Computed values

formula, space group, system, method, remark, result
the reaction MoO2F2* → MoOF2* + O* on Mo(110) precovered with 10.7 H per nm², -, 1.12 nm² cell, RPBE//rev-vdW-DF2, "the clean surface was searched harder than the layer; only an estimate, as no saddle converged", "change in transition-state energy from the clean surface, with both energies relative to the gas 0.67 eV"
amorphous In-Ga-Zn-O (In:Ga:Zn = 2:1:1), -, "O atom (bonded to 4 In; 3.02 Å from the defect) at interstitial H (charge -1; as H on metal; nearest metals In at 1.8 Å, Ga at 2.4 Å, In at 2.6 Å, In at 3.2 Å and Zn at 3.4 Å)", DFT (r2SCAN), such values missed their lab check; a learned potential made the glass; usually not the lowest form at this charge; includes a lasting rearrangement of the glass, NQCC C_Q for ¹⁷O -1.13 MHz; EFG asymmetry parameter η 0.50
sinoite (Si2ON2), -, substitutional arsenic on the oxygen site, r2SCAN with HSE06 band edges, such peaks were too low in GaN; this method missed its lab check on levels, peak emission energy E_em for electron capture at charge 0 (if radiative) 2.44 eV
CHCHC* → CHC* + CH* on Si-terminated NiSi2(111), -, -, RPBE//rev-vdW-DF2, a much lower path may exist, "intrinsic activation energy of the surface step, from the adsorbed reactant 2.71 eV"
gaseous TaH5, -, name: tantalum pentahydride, binary-encounter-Bethe (BEB) theory on Hartree-Fock orbitals with an ωB97M-V threshold, not checked against measurements; Hartree-Fock's electronic state may differ from DFT's, electron collisional ionisation rate coefficient in a Maxwellian plasma with kT_e = 2 eV 2e-16 m³/s; electron collisional ionisation rate coefficient in a Maxwellian plasma with kT_e = 3 eV 1.8e-15 m³/s; electron collisional ionisation rate coefficient in a Maxwellian plasma with kT_e = 5 eV 1.2e-14 m³/s; electron collisional ionisation rate coefficient in a Maxwellian plasma with kT_e = 10 eV 6e-14 m³/s
diamond (C), -, "hydrogen at an interstitial site complexed with the vacancy, charge 0, spin 3/2, about C3v symmetry, nucleus: C with 4 C at 1.54 Å, 2.52 Å from the atom with the most spin, mean of 3 alike, the higher in isotropic coupling's size of 2 such", hybrid DFT (HSE06), a state with opposed spins is lower; not HSE06's ground state, smallest-magnitude principal value of the ¹³C hyperfine tensor 3.26 MHz; principal ¹³C hyperfine coupling constant of intermediate magnitude 4.28 MHz; ¹³C hyperfine principal value A_zz (largest in magnitude) 4.85 MHz; core contribution to A_iso(¹³C) -0.59 MHz
shorted MIM capacitor with a wurtzite Al0.67Sc0.33N(0001) dielectric and Mo(110) electrodes, -, "8 cation planes thick, ordered alloy with zigzag chains of the rarer cation, bcc Mo strained to fit the film, abrupt single-domain model, with 2/3 N added for each outermost cation at its top interface, polarized toward the top interface", TASK on r2SCAN+rVV10 geometries, the same calculation in HSE06 missed its lab check, φ_Bn at the interface where P points from the electrode into the film 1.40 eV; electron Schottky barrier height with polarization pointing toward the interface 2.02 eV; hole barrier height for polarization directed away from the interface 2.61 eV; hole SBH at the interface on the head side of the polarization vector 1.99 eV
hydrogen interstitial (H_i) in amorphous In-Ga oxide with In:Ga = 1:1, -, "q = -1, d(H–Ga) = 1.56 Å, d_min(H···O) = 2.43 Å", DFT (r2SCAN), a learned potential made the glass; this method's wavenumbers just missed their lab check, highest H vibrational frequency in the harmonic approximation 1939 1/cm; QTAIM charge of H -0.41 e
gas-phase dissociative ionization e⁻ + HfCpF3 → HfF3 + Cp⁺ + 2 e⁻, -, -, ωB97M-V//ωB97X-D3(BJ), not checked against measurements, thermochemical reaction threshold ΔE(0 K) 12.75 eV
perovskite-phase SrTiO3 with Zr occupying 1 of the Ti sites in 4 formula units, -, "(001) epilayer with -1% biaxial strain, sp. gr. P1", HSE06 on r2SCAN+rVV10 geometries, not checked against measurements; for one orientation of the dopants, theoretical band-gap energy 3.60 eV
reactant complex of the gas-phase reaction Hf(MeCp)2(CH3)2 + Si(O)(OSiH3)2 → Hf(OSi(CH3)(OSiH3)2)(MeCp)2(CH3), -, "singlet; second reactant: a molecular model of a silanone, which is an Si=O; surface modeled: silica", ωB97M-V//ωB97X-D3(BJ), not checked against measurements, enthalpy change from the free reactants at 298 K -104.5 kJ/mol
cell of 16 MgO formula units in the NaCl structure with 4 Be substituting for Mg, -, "one quasi-random cell, (111) film at +1% biaxial strain, space group P1, pseudocubic axes a ≤ b ≤ c, single domain at 0 K and fixed strain", DFT (PBEsol), "the same calculation in r2SCAN+rVV10 missed its lab check; for one orientation of the dopants; r2SCAN+rVV10 misses the rise in permittivity seen in real (Be,Mg)O films", smallest eigenvalue of the static dielectric tensor 9.44; intermediate principal value of the static permittivity tensor 9.90; largest principal component of the total (electronic + ionic) static dielectric tensor 12.0
Rh(111): cyclo[CH2CH2CH2CH2CH2CH2]* → cyclo[CH2CH2CH2CH2CH2CH]* + H*, -, -, r2SCAN+rVV10//rev-vdW-DF2, not checked against measurements; the slab's lower magnetic state isn't used, "surface reaction energy ΔE, each adsorbate in its own cell -0.07 eV"
elementary step CH* -> C* + H* on the Ni(111) surface, -, -, r2SCAN+rVV10//rev-vdW-DF2, the same calculation in rev-vdW-DF2 missed its lab check, "intrinsic activation energy of the surface step, from the adsorbed reactant 1.27 eV"
"fluorinated β-Ga2O3(010), with 11.6 F per nm²", -, "reaction Ga(dmae)2* + F* → Ga vacancy + GaF(dmae)2(g) (dmae = 2-dimethylaminoethoxide) at a top Ga atom (originally bonded to 3 F and 2 O), 1.37 nm² cell", ωB97M-V//r2SCAN+rVV10, "not checked against measurements; a state may be metastable; the surface is metastable, as it has a lower form", etch product desorption energy 5.92 eV
Hf0.5Zr0.5O2 in the monoclinic P21/c phase with cation-site fractions of 12.5% Al and 6.25% Ge and a compensating O-site vacancy fraction of 3.12%, -, "relaxed lattice parameters and positions (zero stress), one Hf13Zr13Al4Ge2O62 SQS, no configurational averaging", r2SCAN+rVV10, not checked against measurements; the polar phase is strongly distorted, E − E_Pca2_1 -63.5 meV per formula unit
O in place of one Ti atom 1.8 Å below the Si-terminated C54-TiSi2(111) surface, -, "axes a < b < c, O relaxes off the site", rev-vdW-DF2, "this method missed its lab check on pure metals; the clean surface is partly reconstructed; metastable, as the impurity lies over 1 eV lower away from the site", "E_sub (O from H2O(g) − H2(g), Ti to Ti(s)) 3.01 eV; segregation energy E_seg with respect to the same type of site at a depth of 4.7 Å (negative if this site is favoured) -0.35 eV"
Al3Zr, I4/mmm, "Al vacancy, the 4e Al site, D023 structure", LAK + defect scattering theory, not checked against measurements, "average residual resistivity per at.% over crystal directions, dilute limit 20.2 μΩ cm per at.%"
clean GaAs(110), -, "neutral Sb atom on As's site, 1.35 nm² cell", r2SCAN+rVV10, -, "mean Sb–host bond length with Sb in the top atomic layer 2.62 Å; d_mean of the Sb–host bonds, Sb in the 2nd atomic layer 2.59 Å; average antimony–host bond length (antimony in the third atomic layer) 2.60 Å; mean length of the Sb atom's bonds to the host (in the fourth atomic layer) 2.58 Å; average Sb–host bond length for Sb in the sixth atomic layer 2.58 Å"
GaAs, F-43m, "lattice As atom given an initial recoil energy, E_PKA = 22.6 eV, one run, T = 0 K, 144 atoms, CN = 4 (Ga), initial velocity along [-0.2 -1 -0.57], 29° off the PKA→bonded neighbor vector, impact parameter b = 1.2 Å to Ga 2.1 Å ahead", r2SCAN molecular dynamics, -, kinetic energy of the primary knock-on atom at 59.73 fs 3.06 eV; kinetic energy of the primary knock-on atom at 89.58 fs 0.03 eV; kinetic energy of the primary knock-on atom at 133.91 fs 0.02 eV; kinetic energy of the primary knock-on atom at 201.41 fs 0.28 eV; kinetic energy of the primary knock-on atom at 306.41 fs 0.23 eV; kinetic energy of the primary knock-on atom at 454.83 fs 0.03 eV
ordered Hf0.5Zr0.5O2, P-1, "substitutional fluorine on the oxygen site, ordered alloy, 2i site coordinated by 1 Hf, 2 Zr and 1 O, mean distance 2.20 Å", DD-RSH-CAM, a further charge may be stable; this method missed its lab check, "maximum stable charge state, q_max 1 e; lowest stable net charge 0.00 e"
defect complex of an oxygen vacancy and an added sulfur atom near the a-Al2O3/a-InGaZnO4 heterointerface, -, distance from interface 1 into the amorphous Al2O3: 0.6 Å, DFT (r2SCAN), one site in one model; includes a wider rearrangement of the stack; its depth differs with its charge; the same calculation in HSE06 missed its lab check, "ε(+4/+2) − E_VBM, a-InGaZnO4 0.84 eV"
zinc blende ZnO with Mg on 4.17% of the cation sites, -, "stress-free, one quasi-random Zn46Mg2O48 cell", DFT (r2SCAN), not checked against measurements, "energy difference from the wurtzite phase, E − E_wurtzite 19.0 meV per formula unit"
4H-SiC, P63mc, "missing silicon atom complexed with carbon on the silicon site, 4H polytype, charge -1, Cs symmetry, local vibrational mode: the 2nd highest of 3, in a phonon gap", DFT (r2SCAN), "its lab check passed, but had no case like this; the ground state's spin is unsure", Δω_harm (¹²C→¹³C at defect C) -4.3 1/cm; harmonic frequency shift on substituting ¹³C for ¹²C at a neighbouring site 1.68 Å from the defect C atom -11.9 1/cm
gas-phase dipolar dissociation e⁻ + CoO → Co⁺ + O⁻ + e⁻, -, -, PBE0-D3(BJ)//ωB97X-D3(BJ), not checked against measurements, thermochemical reaction threshold ΔE(0 K) 10.15 eV
RuH2(PF3)4 adsorption on Ru/Si-terminated CsCl-type RuSi(110), -, -, rev-vdW-DF2, -, "shortest H-Ru distance (adsorbate H, surface Ru) 1.80 Å; longest intra-adsorbate Ru-P bond length 2.31 Å; longest intra-adsorbate F-P bond length 1.59 Å; Ru–H bond distance in the adsorbate 1.83 Å"
rutile MgF2, -, substitutional arsenic on the magnesium site, DD-RSH-CAM, a charge may not be stable; the host's gap may be too wide, E(-3/-4) - E_VBM 12.92 eV; E_CBM - E(-3/-4) 1.29 eV
Si–Ge oxidation by HO2⁻(aq) in SiGe modeled as the SiHF2-GeH3 cluster, -, multistep oxidation in 1 M etchant with 3 extra explicit solvent waters, LC-ωPBE-D3(BJ)/SMD//B3LYP-D4, this method missed its lab check; the change with temperature is unreliable; ωB97M-V's barriers for Ge and SiGe are far above those from measured etch rates, log10 of the per-bond transition state theory rate in s⁻¹ at 80 °C in 1 M etchant 4.5
gaseous TiF4(AsH3), -, name: (arsine)tetrafluorotitanium, ωB97M-V//ωB97X-D3(BJ), -, Ti 3d character of the added electron's orbital in the geometry-optimised anion 73 %; F 2p character of the added electron's orbital in the geometry-optimised anion 14 %; contribution from outside the free atoms' occupied shells to the extra electron's orbital in the optimised anion 10 %; RMS radius of the excess-electron orbital in the relaxed anion 1.1 Å
"hydroxylated monoclinic HfO2(-111), with 2.3 terminal OH and 2.3 bridging OH per nm²", -, "reaction O-H* + O-Hf(MeCp)2(OMe)* → (O)2Hf(MeCp)2* + MeOH (later ligand exchange; following O-H* + Hf(MeCp)2Me(OMe) → O-Hf(MeCp)2(OMe)* + CH4; the grafted Hf is bonded to one O of the surface), 1.31 nm² cell", ωB97M-V//r2SCAN+rVV10, not checked against measurements; other bonds change too, "energy change of reaction, final state = separated products 2.07 eV; energy change of reaction up to the adsorbed products 1.52 eV; desorption energy of the gas-phase product 0.55 eV"
single gas-phase pair of neutral V and Sb atoms, -, "lowest-lying state found, measured from the free-atom dissociation limit", scalar-relativistic ωB97M-V, not checked against measurements, V(r = 0.6 Å) 1061.7 eV; V(r = 0.7 Å) 613.7 eV; V(r = 0.8 Å) 380.4 eV; V(r = 0.9 Å) 248.7 eV; V(r = 1 Å) 166.4 eV; V(r = 1.1 Å) 111.4 eV
β-Si3N4(0001) with 6.0 NH2 and 6.0 NH per nm², -, "reaction N-H* + SiH3(NSi2H6) → N-SiH3* + disilazane (first ligand exchange), 1.50 nm² cell", r2SCAN+rVV10, -, q_Bader of the reacting H atom at the TS 0.49 e; q_Bader of the reacting Si atom at the TS 2.88 e